First-principles data

With DFT-r2SCAN, we obtain for the (101) surface plane of tetragonal ZrVGe [No. 139] (top layer a half-occupied layer of V, then Zr) a moment within spheres of topmost atoms (V) of 2.23 μB.
Calculations on the (116) surface of Sr2NdCu2NbO8 [I4/mcm] (ending in half a plane of O over 2 O) with DFT-r2SCAN (remark: 4f moments left out) yield a moment within spheres of topmost atoms (Cu) of 0.47 μB.
With DFT-r2SCAN, we obtain for the (110) surface plane of cubic ytterbium digermanate [No. 227] (top layer a half-occupied layer of YbGe, then 2 O) a moment within spheres of topmost atoms (Yb) of 0.83 μB.
With r2SCAN+U, we obtain for the (001) surface plane of triclinic NiVO3 [No. 2] (top layer Ni, then 3 O) a moment within spheres of topmost atoms (Ni) of 1.53 μB and a moment within spheres of topmost atoms (V) of 0.72 μB.
With r2SCAN+rVV10, we obtain for the (111) surface plane of tetragonal gadolinium ditelluride [No. 129] (top layer Gd, then Te) a moment within spheres of topmost atoms (Gd) of 7.03 μB.
Calculations on the (0001) surface plane of rhombohedral Ba2MnB6O12 [No. 148] (top layer Ba, then B3O6) with r2SCAN+U yield a moment within spheres of topmost atoms (Mn) of 4.28 μB.
Calculations on the (001) surface plane of orthorhombic EuNiSi2 [No. 63] (top layer EuNiSi2, then EuNiSi2) with DFT-r2SCAN yield a moment within spheres of topmost atoms (Eu) of 6.79 μB.
With r2SCAN+U, we obtain for the (001) surface of Ca2MoO4 [Pbca] (ending in O over Ca) a moment within spheres of topmost atoms (Mo) of 1.03 μB.
With DFT-r2SCAN, we obtain for the (11-20) surface of AuRuF6 [R-3] (ending in F over F, F and AuRu) a moment within spheres of topmost atoms (Ru) of 1.55 μB.
Calculations on the (100) surface plane of B2 VRu (top layer a half-occupied layer of Ru, then V) with DFT-r2SCAN yield a moment within spheres of topmost atoms (V) of 1.13 μB.
With r2SCAN+U, we obtain for the (10-1) surface plane of monoclinic Ca5CoO6 [No. 12] (top layer Ca5CoO6, then Ca5CoO6) a moment within spheres of topmost atoms (Co) of 2.58 μB.
With DFT-r2SCAN, we obtain for the (10-11) surface plane of Th2Zn17-type Y2Co17 (top layer a half-occupied layer of Co, then YCo2) a moment within spheres of topmost atoms (Co) of 2.05 μB.